DFT (r2SCAN) gives a (021)-oriented surface of α-PbO2-type GeO2 a valence band maximum below the vacuum level of 8.43 eV. r²SCAN+rVV10 gives a (100)-oriented surface of Zn(C2H3O2)2·2H2O (C2/c) a valence band maximum below the vacuum level of 6.62 eV. r²SCAN+rVV10 predicts that the (211) surface of Zr3TiO8 (P21/c) has a valence band maximum below the vacuum level of 6.93 eV. r²SCAN+rVV10 predicts that a (0001)-oriented surface of KPt2O3 (R-3m) has a valence band maximum below the vacuum level of 1.28 eV. DFT (r2SCAN) predicts that a (10-11)-oriented surface of Mg2BeN2 (R-3m) has a valence band maximum below the vacuum level of 4.28 eV. r²SCAN+U predicts that a (01-12)-oriented surface of delafossite LaCuO2 has a valence band maximum below the vacuum level of 4.56 eV. DFT (r2SCAN) predicts that a (11-20)-oriented surface of ZnAlAsS (R3m) has a valence band maximum below the vacuum level of 5.75 eV. DFT (r2SCAN) gives a (110)-oriented surface of CaAl2GeO6 (P21/c) a valence band maximum below the vacuum level of 7.31 eV. DFT (r2SCAN) gives the (011) surface of Ti3SnO7 (P21/m) a valence band maximum below the vacuum level of 5.91 eV. r²SCAN+rVV10 predicts that the (001) surface of α-SnO (P4/nmm) has a valence band maximum below the vacuum level of 4.43 eV. When SnO (P4/nmm) is measured, the ionisation energy is 4.65 eV (film, p-type, measured in air, photoelectron spectroscopy in air). r²SCAN+rVV10 predicts that a (100)-oriented surface of NiPd2P4S2 (P21/c) (spin-paired calculation) has a valence band maximum below the vacuum level of 5.71 eV. DFT (r2SCAN) gives a (112)-oriented surface of Na5Mn2AlF12 (P-1) a valence band maximum below the vacuum level of 4.15 eV.